First-principles data

crystal & symmetry & theory & result & observed \\
\hline
Cu2(PO4)F & C2/c & r2SCAN+U+rVV10 & ρ 4.69 g/cm^3; E$_{compound}$ − E$_{competing}$ phases -12 meV atom⁻¹ & - \\
Tb$_{2}$(CN$_{2}$)NBr & No. 65 & r²SCAN & ρ 6.60 g/cm^3; E$_{compound}$ − E$_{competing}$ phases -38 meV atom⁻¹ & - \\
Hf2NiGa3 & R-3m & GGA-PBEsol & ρ 11.18 g/cm^3; E$_{compound}$ − E$_{competing}$ phases 70 meV atom⁻¹; N(E$_{F}$) 0.71 per eV per atom & - \\
Cu3PS4 & Pmn21 & r2SCAN+rVV10 & ρ 4.29 g/cm^3; E$_{compound}$ − E$_{competing}$ phases -70 meV atom⁻¹; cohesive energy of the solid 3.91 eV atom⁻¹ & - \\
TlHf$_{3}$S$_{6}$ & No. 164 & r²SCAN & ρ 6.58 g/cm^3; E$_{compound}$ − E$_{competing}$ phases 9 meV atom⁻¹; cohesive energy of the solid 5.53 eV atom⁻¹; N(E$_{F}$) 0.26 per eV per atom & - \\
Sr3Nb2O8 & R-3m & r²SCAN & ρ 4.70 g/cm^3; E$_{compound}$ − E$_{competing}$ phases 62 meV atom⁻¹; cohesive energy of the solid 6.29 eV atom⁻¹ & - \\
Ti$_{3}$W$_{2}$O$_{12}$ & No. 60 & r²SCAN & ρ 4.18 g/cm^3; E$_{compound}$ − E$_{competing}$ phases 106 meV atom⁻¹; cohesive energy of the solid 6.51 eV atom⁻¹ & - \\
ZrTi$_{4}$C$_{5}$ & No. 12 & r²SCAN & ρ 5.29 g/cm^3; E$_{compound}$ − E$_{competing}$ phases 50 meV atom⁻¹; cohesive energy of the solid 7.18 eV atom⁻¹; N(E$_{F}$) 0.13 per eV per atom & - \\
InGa$_{4}$ & No. 74 & r²SCAN & ρ 6.55 g/cm^3; E$_{compound}$ − E$_{competing}$ phases 141 meV atom⁻¹; cohesive energy of the solid 2.61 eV atom⁻¹; N(E$_{F}$) 0.43 per eV per atom & - \\
TcRu$_{3}$ & No. 194 & r²SCAN & ρ 12.21 g/cm^3; E$_{compound}$ − E$_{competing}$ phases -20 meV atom⁻¹; cohesive energy of the solid 6.36 eV atom⁻¹; N(E$_{F}$) 0.73 per eV per atom & - \\
Ti2Tc3 & I4/mmm & r²SCAN & ρ 8.78 g/cm^3; E$_{compound}$ − E$_{competing}$ phases -22 meV atom⁻¹; cohesive energy of the solid 6.13 eV atom⁻¹; N(E$_{F}$) 0.41 per eV per atom & - \\
Al$_{4}$Sb$_{3}$As & No. 121 & r²SCAN & ρ 4.11 g/cm^3; E$_{compound}$ − E$_{competing}$ phases 17 meV atom⁻¹; cohesive energy of the solid 3.45 eV atom⁻¹ & - \\
Nd$_{3}$CdO & No. 221 & r²SCAN & ρ 7.59 g/cm^3; E$_{compound}$ − E$_{competing}$ phases -57 meV atom⁻¹; N(E$_{F}$) 0.53 per eV per atom & - \\
Ga$_{4}$BiSb$_{3}$ & No. 215 & r2SCAN+rVV10 & ρ 6.07 g/cm^3; E$_{compound}$ − E$_{competing}$ phases 5 meV atom⁻¹; cohesive energy of the solid 3.03 eV atom⁻¹; N(E$_{F}$) 0.00 per eV per atom & - \\
Sr$_{3}$Fe$_{3}$TaSi$_{2}$O$_{14}$ & No. 150 & r2SCAN+U & ρ 4.79 g/cm^3; E$_{compound}$ − E$_{competing}$ phases 10 meV atom⁻¹ & - \\
CsNdZnTe3 & Cmcm & r2SCAN+rVV10 & ρ 5.42 g/cm^3; E$_{compound}$ − E$_{competing}$ phases -7 meV atom⁻¹ & density = 5.45 g/cm³ (orthorhombic, 153 K, calculated from X-ray cell) \\